Computed values

- WCo5NiAl [P4/mmm]: r²SCAN shear modulus 104 GPa, modulus of elasticity in tension 265 GPa
- LuZrN2 [R-3m]: r²SCAN ΔEf -2.02 eV/atom